Calculated properties

half-Heusler TiCoSb [F-43m] was studied in r2SCAN, where its volume equals 16.7 Å³ per atom.
YSbBr6 [R3, rhombohedral] was studied in DD-RSH-CAM with spin-orbit coupling, where its calculated excess of the least direct gap over the band gap by DD-RSH-CAM equals 0.06 eV.